Within r²SCAN, YRhAl3 (space group Pnma) is found to have a bare intraband plasma frequency ħω_p of 3.42 eV, an unscreened plasma energy (minimum over polarisation directions) of 2.50 eV, a lowest volume plasmon energy E$_p$ of 15.46 eV, a plasmonic figure of merit −ε′/ε″ at 633 nm of 0.30, a total solar absorptance of an opaque surface of 43 % and a visible light transmittance of a 10 nm film of 38 %.

Zn$_2$Au$_2$CuZr (space group P$\bar{3}$m1, No. 164) was studied in r²SCAN, where its bare intraband plasma frequency ħω_p equals 4.78 eV, its unscreened plasma energy (minimum over polarisation directions) equals 4.40 eV, its lowest volume plasmon energy E$_p$ equals 12.60 eV, its plasmonic figure of merit −ε′/ε″ at 633 nm equals 0.36, its total solar absorptance of an opaque surface equals 37 % and its visible light transmittance of a 10 nm film equals 31 %.

Within r²SCAN, InZr$_5$Sc$_2$ (space group Amm2, No. 38) is found to have a bare intraband plasma frequency ħω_p of 2.01 eV, a lowest volume plasmon energy E$_p$ of 14.91 eV, a plasmonic figure of merit −ε′/ε″ at 633 nm of 0.16, a total solar absorptance of an opaque surface of 39 %, a visible light transmittance of a 10 nm film of 23 % and a spectral extent of optical hyperbolicity of 0.00 eV.

In$_2$Pd$_6$H (space group Fm$\bar{3}$m, No. 225) was studied in r²SCAN, where its bare intraband plasma frequency ħω_p equals 4.34 eV, its plasmonic figure of merit −ε′/ε″ at 633 nm equals 0.43, its total solar absorptance of an opaque surface equals 38 %, its visible light transmittance of a 10 nm film equals 20 % and its absorptive part ε$_2$ of the interband dielectric function averaged from 800 to 2500 nm equals 25.

Within r²SCAN, Sc$_5$Si$_3$ (space group P6$_3$/mcm, No. 193) is found to have a bare intraband plasma frequency ħω_p of 1.87 eV, an unscreened plasma energy (minimum over polarisation directions) of 1.79 eV, a lowest volume plasmon energy E$_p$ of 15.49 eV, a total solar absorptance of an opaque surface of 49 %, a visible light transmittance of a 10 nm film of 24 % and a spectral extent of optical hyperbolicity of 0.00 eV.

Within r²SCAN, Ta4WMo (space group P4/mmm) is found to have a bare intraband plasma frequency ħω_p of 6.69 eV, an unscreened plasma energy (minimum over polarisation directions) of 5.12 eV, a lowest volume plasmon energy E$_p$ of 23.24 eV, a total solar absorptance of an opaque surface of 37 %, a visible light transmittance of a 10 nm film of 22 % and a spectral extent of optical hyperbolicity of 0.00 eV.

Within r²SCAN, WSb$_2$S (space group C2/m, No. 12) is found to have a bare intraband plasma frequency ħω_p of 3.46 eV, an unscreened plasma energy (minimum over polarisation directions) of 0.81 eV, a lowest volume plasmon energy E$_p$ of 18.85 eV, a total solar absorptance of an opaque surface of 53 %, a visible light transmittance of a 10 nm film of 31 % and a spectral extent of optical hyperbolicity of 0.29 eV.

Within r²SCAN, URu2Rh (space group P4/mmm) is found to have a bare intraband plasma frequency ħω_p of 5.63 eV, an unscreened plasma energy (minimum over polarisation directions) of 5.25 eV, a lowest volume plasmon energy E$_p$ of 11.75 eV, a plasmonic figure of merit −ε′/ε″ at 633 nm of 0.01, a total solar absorptance of an opaque surface of 35 % and a visible light transmittance of a 10 nm film of 12 %.